Sr2TiSnO6 (I4/m, no. 87), under uniaxial strain of +1.6% in the [100] direction; MACE-MPA-0 (machine-learned potential); energy relative to the unstrained cell: 2.139 meV/atom; uniaxial stress, positive in tension: 3.296 GPa